DFT results

* LiF (Fm-3m), (110) surface, 15.5 Å slab, with a stepped cut in a cell of 3.99 × 5.64 Å, for the Li atom 1.40 Å below the outermost atom: r²SCAN Bader effective charge Q 0.91 e, nearest Li–F separation 1.915 Å
* ZnSe (F-43m, no. 216), (111) face, 19.6 Å thick slab, stepped cut, 8.02 × 8.02 Å surface cell, γ = 60°, Se atom 0.72 Å below the topmost atom on one of the two faces: r²SCAN (remark: may depend on the slab's thickness) Bader effective charge Q -0.77 e, nearest Se–Zn separation 2.397 Å
* Si (Fd-3m, no. 227), (211) face, 18.9 Å slab, a cut that shares one atomic plane's atoms between the two sides, reconstructed in a cell of 3.85 × 18.84 Å, for the Si atom 1.45 Å below the outermost atom: r²SCAN (remark: may depend on the slab's thickness; the slab may have begun to change phase, so it may depend on the thickness) Bader effective charge Q -0.06 e, closest Si–Si separation 2.344 Å, site-resolved magnetic moment 0.26 μ_B
* TiO2 (P42/mnm, no. 136), (001) face, rutile-type structure, 17.7 Å slab, with a stepped cut in a cell of 4.60 × 9.19 Å, for the outermost O atom: r²SCAN (remark: may depend on the slab's thickness) Bader effective charge Q -1.16 e, nearest O–Ti separation 1.847 Å
* AlN (P63mc), (0001) surface, wurtzite structure, 19.9 Å slab, with a stepped cut in a cell of 6.21 × 6.21 Å at 60°, on one of the slab's two faces, for the Al atom 0.19 Å below the outermost atom: r²SCAN (remark: may depend on the slab's thickness) Bader effective charge Q 2.38 e, nearest Al–N separation 1.799 Å
* MoP (P-6m2), (11-20) surface, WC-type structure, 16.2 Å slab, cut between atomic planes 1.62 Å apart, with Mo and P outermost on both sides, reconstructed in a cell of 3.18 × 11.21 Å, on one of the slab's two faces, for the Mo atom 1.12 Å below the outermost atom: r²SCAN (remark: r2SCAN probably overstates the clean faces' magnetism; may depend on the slab's thickness) Bader effective charge Q 0.70 e, shorter of the 2 distinct Mo–P nearest-neighbour distances 2.407 Å, minimum Mo–P separation (largest of its 2 different values) 2.41 Å
* NiGe (Pnma, no. 62), (001) face, MnP-type structure, axes b < a < c, 17.4 Å slab, cut between atomic planes 1.00 Å apart, with Ge outermost on both sides, reconstructed in a cell of 5.31 × 6.91 Å, for the Ni atom 0.81 Å below the outermost atom: r²SCAN Bader effective charge Q -0.18 e, nearest Ni–Ge separation 2.289 Å
* AlSb (F-43m, no. 216), (111) face, 21.4 Å thick slab, stepped cut, 8.73 × 8.73 Å surface cell, γ = 60°, Sb atom 1.19 Å below the topmost atom on one of the two faces: r²SCAN (remark: the clean faces are a reconstruction, which may need heat to form; may depend on the slab's thickness) Bader effective charge Q -1.62 e, nearest Sb–Al separation 2.679 Å
* TaN (Fm-3m, no. 225), (111) face, 17.8 Å slab, cut between atomic planes 1.27 Å apart, with Ta outermost on one side and N on the other, reconstructed in a cell of 3.11 × 5.38 Å, on the side cut with N outermost, for the N atom 2.40 Å below the outermost atom: r²SCAN (remark: in r2SCAN the structure is unstable, or nearly so, even before it's strained; may depend on the slab's thickness; the slab may have begun to change phase, so it may depend on the thickness; the clean faces are a reconstruction, which may need heat to form; the slab has begun to turn into another phase) Bader effective charge Q -1.67 e, nearest N–Ta separation 2.241 Å
* Al2O3 (R-3c, no. 167), (10-11) face, corundum-type structure, 15.7 Å slab, with a stepped cut in a cell of 5.13 × 8.46 Å at 95°, for the O atom 1.04 Å below the outermost atom: r²SCAN Bader effective charge Q -1.62 e, nearest O–Al separation 1.679 Å
* VC (Fm-3m, no. 225), (110) face, 16.1 Å slab with stepped termination, surface cell a = 4.14 Å, b = 5.86 Å, outermost C site: r²SCAN (remark: r2SCAN probably overstates the clean faces' magnetism; the slab has begun to turn into another phase) Bader effective charge Q -1.45 e, nearest C–V separation 2.049 Å